MgNi4O8 [R-3m] (gap: HSE06, wavelength: 290, period: 150, width: 45, height: 225) was studied in Meep, on r2SCAN+U with the gap of HSE06, where its wire-grid polarization extinction ratio (PER) at 290 nm equals 29.3 dB and its transmittance of the wire-grid polarizer at 290 nm equals 29 %.
GeS₂Sc₄ [#166] was studied in r2SCAN+rVV10, from the optical spectrum, where its intraband plasma frequency equals 2.29 eV.
hexagonal InGaO3 [P63/mmc] was studied in r²SCAN, where its r2SCAN-BTE κ_l ∥ a at room temperature equals 24.06 W/(m K), its b-axis lattice thermal conductivity at room temperature from the Boltzmann transport equation with r2SCAN equals 24.06 W/(m K), its κ_L along c at room temperature (r2SCAN-BTE) equals 22.06 W/(m K), its Λ at κ_cum/κ_L = 0.5 (r2SCAN phonon BTE, 300 K) equals 108.5 nm, its direction-averaged phonon thermal conductivity of the isotopically pure crystal at room temperature from the Boltzmann transport equation with r2SCAN equals 23.50 W/(m K) and its four-phonon scattering fraction for heat-carrying modes at room temperature from the Boltzmann transport equation with r2SCAN equals 3.4 %.
LiMnO₄Ti [#74] was studied in r2SCAN+U, where its modulus of rigidity equals 68 GPa and its Young's modulus equals 173 GPa.
Within HSE, C6N4 [P42/mnm] is found to have a mean atomic volume of 21.2 Å3/atom.
Within r²SCAN, SbTc₂Ti [#225] is found to have a density ρ of 9.70 g cm⁻³, a decomposition energy (negative if stable) of -52 meV/atom and a Fermi-level density of states of 0.51 per eV per atom.
Within r²SCAN, BeZnSi2As4 [I-4] is found to have a bulk elastic modulus of 80 GPa.
Within strained cells' levels (r2SCAN, without spin-orbit coupling), BeCu₂GeSe₄ [#82] (temperature: 600, bands: hse06, carriers: electrons, doping: 19) is found to have a conduction-band deformation potential of 4.5 eV.
Within r2SCANh, Ba₂O₇Ta₂ [#63] (remark: without LO-TO splitting) is found to have a highest optical phonon frequency at Γ of 881 cm⁻¹.
Within r²SCAN, the (1-20) surface of Hf4ZrC4 [P-1] is found to have a work function Φ of 3.47 eV.
Ag₂HgSiTe₄ [#121] was studied in HSEsol, where its calculated E_gap equals 0.67 eV.
Ge₃Mg₂O₈ [#212] was studied in MPB, on r2SCAN with the gap of HSE06, where its shortest wavelength with anomalous dispersion in a waveguide equals 587 nm.
Al₁₀GdRu₂ [#63] was studied in r²SCAN, where its modulus of rigidity equals 78 GPa and its Young's modulus equals 193 GPa.
Within r²SCAN, Ga₃N₄Sc [#8] is found to have a net magnetization of 0.00 μB/atom.
Within HSE06 with spin-orbit coupling, GeSi7O16 [P3121] is found to have a spin–orbit lowering of the HSE06 gap E_g of 0.00 eV.
Within phonons alone in r2SCAN, at 300 K, trigonal barium disilicide is found to have an electron λ_mfp (300 K, r2SCAN, any SOC correction applied) of 9.3 nm and a ρ_ph(300 K) from r2SCAN with any SOC correction of 32.24 micro-ohm cm.